First-principles data

Task: estimate the HSE result for Cu migration by the interstitial mechanism in bixbyite In2O3 (Ia-3) (path: the lowest for long-range travel, charge +2) (remark: a rival form or path lies close; the supercell may bias an open shell's anisotropy; not checked against measurements).
Answer: lowest principal value of the saddle's elastic dipole less the ground state's orientation average (positive if it expands the crystal) 4.1 eV, middle principal value of the saddle's elastic dipole less the ground state's orientation average (positive if it expands the crystal) 4.8 eV and highest principal value of the saddle's elastic dipole less the ground state's orientation average (positive if it expands the crystal) 7.7 eV